Calculated properties

- monoclinic Ba$_3$V$_4$O$_{13}$ (C2/c, #15): r2SCAN mean vibrational wavenumber of the Ba sublattice 90 cm⁻¹, mean vibrational wavenumber of the V sublattice 414 cm⁻¹, mean vibrational wavenumber of the O sublattice 414 cm⁻¹